Calculated properties

| Compound | Symmetry | Theory | Electron effective mass [mₑ] |
|---|---|---|---|
| BaRuO4F | P-1 | r²SCAN | 6.70 |
| K2Os(OH)6 | P-1, triclinic | r²SCAN | 31.00 |
| MnInSn2S5 | P21, monoclinic | r²SCAN+rVV10 | 2.90 |
| SmVO3 | P21/c, monoclinic | r²SCAN+U | 6.30 |
| Rb6Cl5 | C2/m | r²SCAN+rVV10 | 1.50 |
| PdPt2F9 | C2 | r²SCAN | 1.70 |
| Mn(CO3)(O2) | P1 | r²SCAN+U+rVV10 | 5.20 |
| oxygen | Fmmm, orthorhombic | r²SCAN+rVV10 | 3.10 |
| Ba5Sb3 | P63/mcm | r²SCAN+rVV10 | 0.66 |
| KF5 | P-1 | r²SCAN | 3.90 |
| PtAuSbO6 | C2/c, monoclinic | r²SCAN | 0.64 |
| RbNaBiF6 | P-31c, trigonal | r²SCAN | 14.00 |
| Cs8Au3I4 | C2/m | r²SCAN+rVV10 | 1.20 |
| CsTeF6 | R-3m, rhombohedral | r²SCAN | 6.30 |
| Rb4RuO5 | C2 | r²SCAN | 20.00 |
| Li2NiAlO4 | P2/m | r²SCAN+U | 4.80 |
| MgCo3FeO8 | C2/m, monoclinic | r²SCAN+U | 8.80 |
| MgNi2O4 | C2/m, monoclinic | r²SCAN+U | 1.20 |
| AgTcO4F | P-1, triclinic | r²SCAN+rVV10 | 9.00 |
| Tl2VCl6 | I4/mmm, tetragonal | r²SCAN+U+rVV10 | 2.30 |
| GaMo4Se8 | F-43m | r²SCAN | 11.00 |
| Ba6Ge2N | P21/c, monoclinic | r²SCAN | 1.20 |
| RbMnH2Cl8 | P-1, triclinic | r²SCAN+U+rVV10 | 1.70 |
| Sr4PaN4 | C2/m, monoclinic | r²SCAN+rVV10 | 3.40 |